According to r2SCAN, of the electrons alone, at long wavelengths, O5 Ta2 (I4/mmm, #139) has an index of refraction (n) of 2.063 and a double refraction of 0.050. When O5 Ta2 (phase not stated) is measured, the refractive index is 2.24 (single crystal, at 514.5 nm).

At the PBEsol, of the electrons alone, at long wavelengths level, Li1 Mo1 Na1 O4 (Imma, #74) shows an index of refraction (n) of 1.781 and a double refraction of 0.041.

According to r2SCAN, of the electrons alone, at long wavelengths, OsPS (P21/c) has an index of refraction (n) of 3.890 and a double refraction of 0.151.

At the r2SCAN, of the electrons alone, at long wavelengths level, LuTiNbO6 (P3) shows an index of refraction (n) of 2.205 and a double refraction of 0.312.

At the r2SCAN, of the electrons alone level, C3 Ge2 Si1 (Cmc2_1, #36) shows an index of refraction (n) of 2.697 and a double refraction of 0.051.

At the r2SCAN, of the electrons alone, at long wavelengths level, Nd2 O3 S2 Ti1 (Immm, #71) shows an index of refraction (n) of 2.806 and a double refraction of 0.479.

According to r2SCAN, of the electrons alone, at long wavelengths, C1 I2 Y2 (R-3m, #166) has an index of refraction (n) of 2.780 and a double refraction of 0.605.

According to r2SCAN, of the electrons alone, at long wavelengths, Ca3 Cu2 P4 Zn2 (P-3m1, #164) has an index of refraction (n) of 3.255 and a double refraction of 0.256.